{"formula": "hexagonal LaCo3Ga2(20-21)", "sg": "P6/mmm", "xc": "r²SCAN", "specific surface energy [J/m2]": 1.38}
{"formula": "orthorhombic Hg5Pb(102)", "sg": "Pmmn", "xc": "r2SCAN+rVV10", "specific surface energy [J/m2]": 0.44}
{"formula": "monoclinic Hf2Ti2N3(001)", "sg": "C2/m", "xc": "r²SCAN", "specific surface energy [J/m2]": 2.18}
{"formula": "cubic CdZn3S4(110)", "sg": "P-43m", "xc": "r²SCAN", "specific surface energy [J/m2]": 0.51}